Computed values

compound, space group, system, functional, remark, defect formation energy [eV]
cubic Ta15Ru, "Pm-3m, No. 221", "neutral Ta-site vacancy (V_Ta) (site 4 of 4), Ru-rich environment, 32 atoms per supercell", PBEsol, -, 3.2
Pd12In3Sb, P4/mmm, "neutral Pd vacancy (site 1 of 5), 32-atom cell, from the pure elements", HSE06, doubtful: it includes the strain energy of another functional's geometry, 1.3
hexagonal SrMg6Zn4, "P-6m2, No. 187", "neutral Zn-site vacancy (V_Zn) (9-fold site), 33-atom supercell, elemental reference states", r2SCAN, -, 0.8
Ga7PAs6, R3m, "neutral Ga-on-As antisite (site 6 of 6), 42-atom cell, from the pure elements", r2SCAN+rVV10+SOC, doubtful: it includes the strain energy of another functional's geometry, 2.3
trigonal La3FeAl3Si2, "P31m, No. 157", "neutral Al-site vacancy (V_Al), 27-atom supercell, elemental reference states", BEEF-vdW, doubtful: it includes the strain energy of another functional's geometry, 1.8
orthorhombic W3MoS2Te6, "Pmm2, No. 25", "neutral W-site vacancy (V_W) (site 3 of 3), 24-atom supercell, elemental reference states", SevenNet-0 (machine-learned potential), doubtful: it includes the strain energy of another functional's geometry, 0.8
Si4C3Ge, Amm2, "neutral Si vacancy (next to 2 C), 32-atom cell, from the pure elements", LDA, doubtful: it includes the strain energy of another functional's geometry, 0.2
Hf6TiN7, R-3, "neutral N interstitial, 28-atom cell, from the pure elements", PBEsol, doubtful, 3.2
Zr2Ta2MoC5, C2/m, "neutral C vacancy (next to 6 Ta), 30-atom cell, from the pure elements", PBEsol, -, 0.4
rhombohedral Ba2PtNi, "R3m, No. 160", "neutral Ba-site vacancy (V_Ba) (site 2 of 2), 28-atom supercell, elemental reference states", PBEsol, -, 2.3
trigonal Ba3MgTaNbO9, "P3m1, No. 156", "neutral Ba-site vacancy (V_Ba) (site 1 of 3), 30-atom supercell, elemental reference states", HSE06, doubtful: it includes the strain energy of another functional's geometry, 10.4
rhombohedral La6TaO12, "R-3, No. 148", "neutral H interstitial (H_i), 38-atom supercell, elemental reference states", MACE-MPA-0 (machine-learned potential), -, -1.8